| Formula | Case | Theory | Remark | Result |
|---|---|---|---|---|
| ZnO (wurtzite), Al content 12.5% of cation sites, compensating cation vacancies 6.25% of cation sites | zero stress, one Zn39Al6O48 special quasirandom structure (SQS) | r2SCAN+rVV10 | - | mean atomic charge of Zn from Bader analysis 1.29 e; mean atomic charge of Al from Bader analysis 2.57 e; mean atomic charge of O from Bader analysis -1.37 e |
| oxygen interstitial (O_i) in amorphous InGaZnO4 | charge 0, as a peroxide ion, with O bonded to Ga at 2.05 Å, and O bonded to In at 2.15 Å, In at 2.21 Å, In at 2.65 Å | r2SCAN meta-GGA | a learned potential made the glass | d_O–O 1.498 Å; highest local vibrational mode frequency of the defect (harmonic, frozen host) 812 cm^-1; ⟨q_Bader⟩ of those O atoms -0.72 e |
| gaseous CH3C(CH2)CH3 | 10 Pa in 100 Pa of N2 | unimolecular rate theory on ωB97M-V//PBE0-D3(BJ) | this method missed its lab check on main-group rates; faster routes may be missing | log10 of an upper bound on the summed rates of all one-step unimolecular decomposition channels in s⁻¹ at 100 °C -34.2; log10 of an upper bound on the summed rates of all one-step unimolecular decomposition channels in s⁻¹ at 200 °C -23.3; log10 of an upper bound on the summed rates of all one-step unimolecular decomposition channels in s⁻¹ at 300 °C -16.1; log10 of an upper bound on the summed rates of all one-step unimolecular decomposition channels in s⁻¹ at 400 °C -11.1; temperature where the upper bound to the summed rate of one-step unimolecular decomposition pathways equals 0.01 s⁻¹ 705 °C |
| amorphous SiO2 surface bearing 4.1 OH groups per nm² | reaction [C4H9O3P]H* + RuCp2 → [C4H9O3P]Ru(C5H5)* + CpH (RuCp2 = bis(cyclopentadienyl)ruthenium) at a full inhibitor layer of butylphosphonic acid (bound by BuPO3H2 + OH* → PC4H10O3* + H2O; 3.4 per nm²), supercell area of 1.45 nm² | HSE06-D3(BJ)//r2SCAN+rVV10 | not checked against measurements; one patch of a glass that a learned potential made; the slab has a lower form | transition-state energy relative to the separated reactants 2.03 eV; barrier height measured from the adsorbed state 2.83 eV; ΔE_rxn (separated reactants → adsorbed products) 0.89 eV; overall reaction energy, separated reactants to separated products 1.78 eV |